| Formula | Symmetry | Case | Theory | Remark | Result |
|---|---|---|---|---|---|
| o-HfO2 | Pca21, orthorhombic | vacancy–fluorine complex (V(Hf)–F(O)) | r²SCAN | F_O–v_Hf can rearrange into a lower defect | metastable transition level above valence band (-1/-2) 0.84 eV; metastable transition level above valence band (-2/-3) 0.85 eV |
| Cd2GeP4 | Pnma, orthorhombic | (101) facet, terminated by 2 Cd over P, from the bulk band edges | r²SCAN | - | ionization energy 4.75 eV |